rev-vdW-DF2 gives AcCl2F (P63/mmc, #194) an atomic volume of 25 Å³/atom.